Simulation summary

1. 4H-silicon carbide, silicon-site phosphorus paired with a vacant silicon site, 4H polytype, charge -3, Cs symmetry, local vibrational mode: the 3rd highest of 3 found about its light atoms, mostly of atoms other than the defect's P, in a phonon gap: HSE06 at r2SCAN's lattice (remark: its lab check passed, but had no case like this; the defect has a further local mode, which wasn't calculated) ω_harm 703 cm^-1
2. unmodified rhodium (111), ordered monolayer of the phosphonic acid C7H9O3P (R-PO(OH)2 → RPO3H* + ½ H2, R = benzyl), 4.02 molecules/nm², 2 per cell: optB88-vdW on rev-vdW-DF2 geometries (remark: this kind of calculation missed its lab check; such changes were mostly too negative; noisy by about 0.05 eV) WF shift vs. uncoated substrate -1.63 eV
3. RuSi (Pm-3m), dissolved Re, rich limits set by the pure elements or spontaneous vacancies, ignoring other compounds: RPBE on r2SCAN geometries (remark: not checked against measurements) equilibrium interstitial diffusion activation energy Q in the Ru-rich limit, measured from its lowest-energy site 8.34 eV, equilibrium interstitial diffusion activation energy Q in the Si-rich limit, measured from its lowest-energy site 8.81 eV
4. zinc-blende cadmium telluride (F-43m), cadmium-site ruthenium, spin state with total moment 1 μB for defect charge +1 and 2 μB for defect charge 0, metastable form of the defect at charge 0: r²SCAN (remark: such values missed their lab check) reorganisation energy λ for q = +1, starting at the q = 0 equilibrium geometry 0.23 eV, SHR in charge state +1, from the geometry of charge state 0 35, effective phonon energy ħΩ in charge state +1, along the +1/0 configuration coordinate 6 meV, reorganisation energy λ for q = 0, starting at the q = +1 equilibrium geometry 0.23 eV, SHR in charge state 0, from the geometry of charge state +1 34, effective phonon energy ħΩ in charge state 0, along the +1/0 configuration coordinate 6 meV
5. the gas-phase protolysis TaH3Cp2 + CH3OH → TaH2(CH3O)Cp2 + H2: ωB97X-D3(BJ) internuclear separation of the reacting Ta–H bond in the first reactant 1.77 Å, Mayer bond order (MBO) of the reactive Ta–H bond in the first reactant 0.92, net charge on the Ta atom in reactant 1 by Hirshfeld partitioning 0.25 e, length of the hydrogen–oxygen bond that reacts in the second reactant 0.96 Å, Mayer bond index for the H-O bond that reacts in the second reactant 0.98
6. alpha-alumina (R-3c), oxygen-site fluorine paired with aluminum-site lanthanum, charge 0, spin 1/2, about C1 symmetry, nucleus: La with 9 O at 2.15 to 3.05 Å and 1 F at 2.22 Å, part of the defect, 3.09 Å from the atom with the most spin: HSE06 (remark: this charge is never the stable one) site spin magnetisation (Voronoi-cell integration) 0.192 electrons, s-orbital spin population in the atom's PAW sphere 0.008 electrons, Np↑ − Np↓ in the atom's PAW sphere 0.017 electrons, d-projected spin magnetization within the atom's PAW sphere 0.090 electrons, f-electron spin density integrated over the atomic PAW sphere 0.037 electrons
7. hydroxylated h-La2O3(0001) with 10.0 OH nm⁻², surface O atom (bonded to 5 La; 3.3 Å below the adsorbate-free surface's top heavy atom) beside reacted XeF2 (split into Xe (with no bond to the surface) and 2 × F (on La)), coverage = 0.83/nm2: HSE06 ΔSCF on r2SCAN+rVV10 geometries (remark: its lab check passed, but had no case like this; one of several forms of this termination; the surface is metastable, as it has a lower form; the substrate's O line converged slowly; other products may be lower; a little less sure, as it converged slowly) XPS chemical shift of O 1s from the substrate component -0.27 eV
8. wurtzite aluminum nitride, aluminum-site beryllium paired with a vacant aluminum site, most favourable atomic arrangement for each defect charge: r²SCAN (remark: the spin is unsure; its two charges lie on unlike sites or axes; not checked against measurements) (1-/0) charge transition level above the VBM 0.87 eV, pressure coefficient of the (0/-1) transition level relative to the valence band maximum -12 meV/GPa, pressure coefficient of the energy separation from the (0/-1) level up to the CBM 54 meV/GPa